Crystal; Symmetry; System; Functional; Remark; Result
BaMg6Zn4; P-6m2; -; r2SCAN+SOC; -; mean density of states in a window of roughly ±0.4 eV centred on EF 0.384 states/eV per atom
Cr5Co; Cmmm, no. 65; (100) surface, 5.9 Å thick; DFT (r2SCAN); doubtful; "mean density of states in a window of roughly ±0.2 eV centred on EF 0.811 states/eV per atom; spin polarisation near the Fermi level 15.72 %; largest local spin magnetic moment μ_spin 2.825 μB"
CdZn3S3Te; Cm, no. 8; (010) surface, 5.9 Å thick; DFT (r2SCAN); -; E_vac − E_CBM 3.4 eV
Sc2Zr2O7; C2/m, no. 12; -; rigid-ion Morse (force field); -; frequency of the lowest Γ-point optical mode (negative values denote imaginary frequencies) -113.8 cm-1
CaMn2C2; Fddd, no. 70; -; DFT (PBEsol); -; "mean density of states in a window of roughly ±0.4 eV centred on EF 0.692 states/eV per atom; spin polarisation near the Fermi level -42.85 %; largest local spin magnetic moment μ_spin 0.823 μB"
MgZrAu6; C2/m; Hf substituting for Zr, 1 in 4; DFT (r2SCAN); -; energy of substitution 0.1 eV
ZrTiFe2Ir2Al2; P-4m2, no. 115; neutral antisite iridium on the aluminum sublattice (site 1 of 2), 32-atom cell, μi = μi(pure element); DFT (PBEsol); doubtful; energy of formation 2.5 eV
TaPd; P4/mmm; (110) surface, 9.8 Å film; DFT (LDA); -; mean density of states in a window of roughly ±0.2 eV centred on EF 0.979 states/eV per atom
MgZn4S4Te; R3m; -; DFT (r2SCAN); -; hole effective mass mh* harmonically averaged over directions 0.330 m_e
TiCo6Al5; Cmmm; (010) surface, 18.1 Å film; DFT (PBEsol); -; surface energy 2.2 J m-2
bismuth tantalate; P-1, no. 2; substitutional ruthenium impurity at the bismuth site (site 2 of 2), 1 out of 4; DFT (r2SCAN); -; energy of substitution 2.8 eV
Ba2Au; I4/mcm, no. 140; (100) surface, 3.9 Å thick; DFT (r2SCAN); -; surface energy 0.4 J m-2